Simulation summary

According to B2GP-PLYP-D3(BJ)//ωB97X-D3(BJ), the gas-phase dissociative electron attachment e⁻ + GaH2(NMe3) → GaH(NMe3) + H⁻ (remark: not checked against measurements) has a 0 K thermochemical threshold energy of 1.45 eV.
According to PBE0-D3(BJ)//ωB97X-D3(BJ), the gas-phase electron-impact dissociative ionization e + C5F10O → (CF3)2CFCO⁺ + CF3 + 2e (parent molecule: perfluoro(3-methyl-2-butanone)) has a 0 K thermochemical threshold energy of 11.81 eV.